First-principles data

| crystal | symmetry | theory | C33 [GPa] | C44 [GPa] | Poisson's ratio (Voigt–Reuss–Hill average) | longitudinal sound speed in the polycrystalline material [km s⁻¹] | polycrystalline transverse sound velocity [km s⁻¹] | Debye temperature from elastic wave velocities [K] |
|---|---|---|---|---|---|---|---|---|
| AgHgBiF6 | P3 | PBEsol | 125.4 | 19.14 | 0.394 | 3.806 | 1.593 | 225.5 |